HSE06 run on a-Ga-Zn-O (cation ratio Ga:Zn = 1:5), O vacancy with one H 3.4 Å away (charge 0; as H on metal; the missing O was bonded to 1 Ga and 3 Zn; the metals nearest to the vacant site are Ga at 1.6 Å, Zn at 1.9 Å, Zn at 2.4 Å, Zn at 2.5 Å and Zn at 3.3 Å) (remark: not checked against measurements; a learned potential made the glass; the structure isn't a minimum in HSE06) finished: relative energy referenced to the average of the two adjacent charge states (if positive, not stable at any Fermi level) = 1.23 eV
HSE06 run on amorphous In-Ga-Zn oxide (In:Ga:Zn = 2:3:1), O vacancy (charge +1; the missing O was bonded to 1 In and 2 Ga; nearest metals Ga at 1.8 Å, In at 2.0 Å, Ga at 2.2 Å, Zn at 3.0 Å and In at 3.2 Å) (remark: not checked against measurements; a learned potential made the glass) finished: relative energy referenced to the average of the two adjacent charge states (if positive, not stable at any Fermi level) = 0.67 eV